First-principles data

CuInP2S6-type monolayer of CuSbP2Se6, relaxed from a polar start, dipole up | DFT-r2SCAN (remark: the same calculation in r2SCAN+rVV10 missed its lab check) | height of the mobile cation above the mid-plane of the layer 1.335 Å
SiO2(101) (α-cristobalite, 4.9 single silanols/nm²), band of the O-H stretch of weakly hydrogen-bonded OH bonded to Si (3 modes per cell) at the reacting site before the step La-O-H* + HfCl4 → La-O-HfCl3* + HCl (earlier: LaCp3 binds at O-H and loses Cp as CpH, then H2O replaces the grafted group's Cp with OH, releasing CpH (twice)), 1.6 nm² per periodic cell | r²SCAN+rVV10 (remark: such values missed their lab check in r2SCAN+rVV10; other bonds also changed, which the equation doesn't show) | intensity-weighted harmonic frequency ΣI_iω_i/ΣI_i 3760 1/cm | harmonic wavenumber ν̃ of the deuterated analogue (D instead of H) 2739 1/cm
near-surface diffusion of atomic H into the Mo(111) slab, adsorbed hydrogen at 9.7 atoms/nm² (5 per cell), the least strongly bound atom entering from its preferred surface site to the preferred site 0–2.15 Å deep, co-adsorbates left on the surface, classical over-barrier hopping without tunneling | RPBE + harmonic transition-state theory on rescaled rev-vdW-DF2 geometries and vibrations (remark: not checked against measurements) | log₁₀ rate constant (s⁻¹) at 200 °C -0.1 | log₁₀ rate constant (s⁻¹) at 300 °C 2.2 | log₁₀ rate constant (s⁻¹) at 400 °C 3.8
rhombohedral yttrium oxide fluoride in R-3m, No. 166, substitutional Li impurity at the Y site (Li_Y) | DFT-HSE06 (remark: this charge state isn't settled) | nearest-neighbour distance dNN of Li (neighbour: F), charge +4 1.92 Å | displacement of Li from the lattice site in charge state +4 1.14 Å | nearest-neighbour distance dNN of Li (neighbour: F), charge +3 1.93 Å | displacement of Li from the lattice site in charge state +3 1.15 Å | nearest-neighbour distance dNN of Li (neighbour: F), charge +2 1.99 Å | displacement of Li from the lattice site in charge state +2 0.95 Å
(0001)-oriented hexagonal La2O3 with a hydroxylated surface carrying 10.0 OH sites per nm², Zr atom (in C6H18N3Zr; bonded to 3 N, and to 3 O of the surface) of the adsorbed product of the step O-H* + Zr(NMe2)4 → O-Zr(NMe2)3* + HNMe2, surface coverage 0.83 nm⁻² | r²SCAN on r²SCAN+rVV10 geometries (remark: one of several forms of this termination; the surface is metastable, as it has a lower form; the product may have lower forms) | Bader charge on Zr in the ground state 2.51 e
monoclinic hafnium dioxide, S-Y pair (S_O–Y_Hf), charge 0, spin 1/2, on the O site with 3 Hf at a mean 2.08 Å, about C1 symmetry, nucleus: O with 3 Hf at 2.06 to 2.24 Å and 1 S at 2.35 Å, 2.35 Å from the atom with the most spin | DFT-HSE06 (remark: this charge is never the stable one) | ¹⁷O isotropic hyperfine coupling constant -54.7 MHz | ¹⁷O dipolar hyperfine coupling T (A∥ = a_iso + 2T) -47.0 MHz | ¹⁷O nuclear quadrupole coupling e²Qq/h -3.16 MHz | nuclear quadrupole coupling asymmetry η 0.29 | Voronoi atomic spin population ρ 0.279 electrons | integrated s spin density inside the atomic PAW sphere 0.008 electrons
COOH adsorbed on the (0001) surface of Ru precovered with 3.1 Me-amd per nm², 1.59 nm² cell, Me-amd: N,N'-dimethylacetamidinate | rev-vdW-DF2 | net Bader charge of the adsorbate -0.53 e | adsorption-induced work function change 0.14 eV | maximum harmonic vibrational wavenumber of the adsorbate 3472 1/cm
O adatom on Rh(111) with 1.9 MeCp per nm² preadsorbed, slab cell with a surface area of 1.57 nm² | rev-vdW-DF2 (remark: this method missed its lab check on clean surfaces; the clean surface's cell may differ in width) | adsorption energy difference from the bare surface (positive if weaker) 0.00 eV
amorphous phase of InGaZnO4, one N2 molecule, guest in the most stable position of one cell, its centre 1.2 Å from the nearest atom of the empty glass, nearest guest–host pair N–O at 2.57 Å | r²SCAN on r²SCAN+rVV10 geometries (remark: not checked against measurements; a learned potential made the glass; bonds of the glass change) | gas insertion energy E_ins (w.r.t. the free gas, negative for binding) 1.51 eV
one Se atom on free-standing graphene with a divacancy rebuilt as three pentagons and three heptagons | RPBE-D3(0) on r²SCAN+rVV10 geometries (remark: barely checked against measurements) | E(host) + E(free atom) − E(host + atom) at the lowest-energy site 1.25 eV
Cr-decorated Mo(110)–bcc Ta(110) coincidence interface, energetically most stable site, one solute per 0.63 nm², matched 9:8 in surface cells, 19.5° rotated, Ta at 1.1% and 1.1% strain | DFT-r2SCAN (remark: an idealized interface, with no sites tried inside the Ta; an atom of the conductor has entered the other material) | r_min(Cr–Mo) measured from the solute 2.51 Å | r_min(Cr–Ta) measured from the solute 2.58 Å | atoms-in-molecules (AIM) charge of the Cr solute atom -0.26 e | Hirshfeld magnetic moment of the chromium solute 0.00 Bohr magnetons | V_Vor(Cr solute) 15.2 Å³
2-atom titanium cluster supported on β-Si3N4(10-10) bearing 4.5 NH2 and 4.5 NH per square nanometre, minimum-energy configuration found, non-reacted with the surface | r²SCAN+rVV10 (remark: this method missed its lab check; rests on an intact structure that is metastable against reacting with the surface; the flat form isn't level) | energy per atom relative to the bulk metal 2.94 eV | average binding energy per atom of the supported cluster, free-atom reference (positive = bound) 1.94 eV
4H-carborundum, Ti-N pair (Ti_Si–N_i), 4H polytype, charge +2, spin 1/2, on the quasi-cubic site of Si, about Cs symmetry, nucleus: C with 1 N at 1.26 Å, 2 Si at 1.90 Å and 1 Ti at 2.79 Å, 1.26 Å from the atom with the most spin | DD-PBE0 on HSE06 geometries | isotropic HFCC for ¹³C -28.4 MHz | dipolar part of the ¹³C hyperfine interaction, (A∥ − A_iso)/2 14.7 MHz | Voronoi atomic spin population ρ 0.117 electrons
hafnium(IV) carbide in Fm-3m, No. 225, decohesion between adjacent (111) planes, fracture surfaces ending in Hf and C layers respectively, originally 1.34 Å apart | PBEsol on rescaled r²SCAN geometries (remark: not checked against measurements; may be of another magnetic state) | ideal work of separation W_sep to create two unrelaxed surfaces 11.72 J/m² | critical stress σc for rigid cleavage, estimated at the r²SCAN peak-stress opening 72.4 GPa
amorphous In-Ga oxide (In:Ga = 1:2), Ga atom (bonded to 6 O; to 5 O without the defect; 2.54 Å from the defect) at interstitial H (charge -1; as a hydroxyl; nearest metals In at 2.5 Å, In at 2.5 Å, Ga at 2.5 Å, Ga at 2.6 Å and In at 2.6 Å) | DFT-r2SCAN (remark: not checked against measurements; a learned potential made the glass; metals trap two of the electrons, and in HSE06 such forms are almost never as stable as charge +1; without the cell's charged background, about 0.2 eV higher per unit of positive charge; with the core hole its sign may differ) | Ga 1s XPS binding energy shift (initial-state approximation) referenced to the mean of all Ga sites in the defect-free film -0.30 eV | initial-state Ga 1s core-level binding energy shift relative to the same atom in the defect-free structure -0.21 eV
bare α-Al2O3(0001), gain peak (mostly the antisymmetric deformation of CH3 bonded to N; the higher in wavenumber of 2 such) in the infrared difference spectrum (after less before, reacting groups only, field normal to the surface, 20 cm-1 line width) of the step SiMe2(NMe2)2 → SiMe2(NMe2)* + NMe2*, 1.4 nm² cell | r²SCAN+rVV10 (remark: such values missed their lab check in r2SCAN+rVV10; other bonds also changed, which the equation doesn't show; the product may have lower forms) | ν̃_harm 1504 1/cm
amorphous In-Ga-Zn oxide (In:Ga:Zn = 1:1:2), Zn atom (bonded to 4 O; to 5 O without the defect; 2.65 Å from the defect) at an O vacancy holding one H (charge -1; as H on metal; the missing O was bonded to 2 In and 2 Zn; nearest metals Zn at 1.9 Å, In at 2.1 Å, Zn at 2.7 Å, In at 3.0 Å and Ga at 3.2 Å) | DFT-r2SCAN (remark: not checked against measurements; a learned potential made the glass; metals trap two of the electrons, and in HSE06 such forms are almost never as stable as charge +1; without the cell's charged background, about 0.2 eV higher per unit of positive charge; with the core hole its sign may differ) | Zn 1s XPS binding energy shift (initial-state approximation) referenced to the mean of all Zn sites in the defect-free film 0.68 eV | initial-state Zn 1s core-level binding energy shift relative to the same atom in the defect-free structure 0.28 eV
a C dangling bond (backed by three Si) with added O near the interface of SiO2 on the polar faces of 4H-SiC, 0.9 Å into the 4H-SiC from interface 2, the C face, (000-1), of 4H-SiC against SiO2 | DFT-HSE06 (remark: one site in one model; a lower structure may be missing; this method missed its lab check) | thermodynamic charge-state transition energy (+1/0) measured from the valence band top of 4H-SiC 0.52 eV
bare AlN(10-10), surface Al atom (bonded to H and 3 N; 0.1 Å above the adsorbate-free surface's top heavy atom) beside reacted SiH3(NiPr2) (split into C6H16NSi (on Al and N) and H (on Al)), coverage 1.08 per nm² | PBEsol ΔSCF on r²SCAN+rVV10 geometries (remark: its lab check passed, but had no case like this; its calibration, in a metal, may not carry over; other products may be lower) | Al 2p3/2 core ionization energy (relative to the vacuum level of the surface with no adsorbate, calibrated using one experimental peak) 78.00 eV
an extra V atom in amorphous TaB2, relaxed from the largest voids, mean over sites | DFT-r2SCAN (remark: this method missed its lab check; a learned potential made the glass; single hops understate the barrier to diffusion) | migration barrier of the lowest-energy single hop, relative to its starting site 3.18 eV | solution energy at the saddle point of the lowest-barrier hop, relative to bulk V 2.42 eV
bare, unpassivated (10-10) GaN, surface Ga atom (bonded to 3 N, and to O of the adsorbate; 0.1 Å below the adsorbate-free surface's top heavy atom) beside adsorbed atomic O, surface coverage 1.01 nm⁻² | HSE06 ΔSCF on r²SCAN+rVV10 geometries (remark: its lab check passed, but had no case like this) | gallium 2p3/2 core-electron binding energy shift (ΔCEBE) from the same level in the substrate 0.54 eV
ordered GeSe0.25S0.75 in P-1, No. 2, substitutional B impurity at the S site (B_S), ordered-alloy cell, site 2i, Ge coordination number 3, mean interatomic distance to these Ge atoms 2.43 Å | DFT-HSE06 (remark: this charge state isn't settled) | nearest-neighbour distance dNN of B (neighbour: Ge), charge -1 2.07 Å | displacement of B from the lattice site in charge state -1 0.26 Å | nearest-neighbour distance dNN of B (neighbour: Ge), charge -3 2.09 Å | displacement of B from the lattice site in charge state -3 0.19 Å
platinum dialuminide in Fm-3m, No. 225, freestanding NW (wire axis ∥ [110], D = 0.56 nm), 6 atoms/cell, cell formula Al4Pt2, 300 K, I ∥ wire axis | PBEsol + non-self-consistent spin-orbit coupling on rescaled r²SCAN geometries (remark: not checked against measurements; partly reconstructed from the ideal cut) | conductance in the ballistic limit (Fermi energy shifted by -0.2 eV) 2.05 G₀ | conductance in the ballistic limit (Fermi energy shifted by -0.1 eV) 1.76 G₀ | conductance in the ballistic limit (Fermi energy shifted by +0.1 eV) 3.90 G₀ | conductance in the ballistic limit (Fermi energy shifted by +0.2 eV) 2.93 G₀
titanium(III) nitride in Fm-3m, No. 225, random distribution of Ru on the Ti sublattice, c = 2.9/100 per lattice site, or 6% relative to Ti sites only | DFT-PBEsol | electronic density of states at the Fermi energy, N(EF) 0.42 states/(eV atom)